Simulation summary

When tetragonal Ba3Ti2S6 (I4/mmm) ((001) plane strained biaxially by +1%, remaining dimensions unchanged) is calculated with DFT (r2SCAN), the net magnetic moment μ is 0.2 Bohr magnetons per atom. We ran PET-OMat-S (machine-learned potential) on rhombohedral Ga7P5As2 (R3m) and found that its VRH shear modulus G is 45.72 GPa, its VRH Young's modulus is 112.8 GPa, its elastic stiffness coefficient c11 is 138.8 GPa, its elastic stiffness coefficient c12 is 40.63 GPa, its elastic stiffness coefficient c13 is 31.51 GPa and its elastic stiffness coefficient c33 is 150.0 GPa. When hexagonal YAl2 (P6/mmm) is calculated with DFT-PBEsol, the lowest q = 0 optical phonon frequency ν_opt (minus sign if imaginary) is 154.7 cm^-1. We ran hybrid DFT (HSE06) on tetragonal Y2PdAg (P4/mmm) ((110) plane strained biaxially by -2%) and found that its theoretical band gap E_g is 0.0 eV. When tetragonal YRu2Ga2C (P4/mmm) is calculated with PET-OMat-S (machine-learned potential), the cell volume per atom is 15 Å³ per atom. We ran DFT (r2SCAN) on monoclinic HgMg3Te3Se (Pm) and found that its average distance between Te and its 4 nearest neighbours is 2.794 Å and its average distance between Se and its 4 nearest neighbours is 2.664 Å. When monoclinic Ba2Zn3 (C2/m) is calculated with PET-MAD-S 1.6 (machine-learned potential), the cell volume per atom is 30 Å³ per atom. We ran DFT-PBEsol on orthorhombic LaLuAg2Cu2Zn6 (Imm2) ((010) plane strained biaxially by -1.6%) and found that its cell volume per atom is 16 Å³ per atom.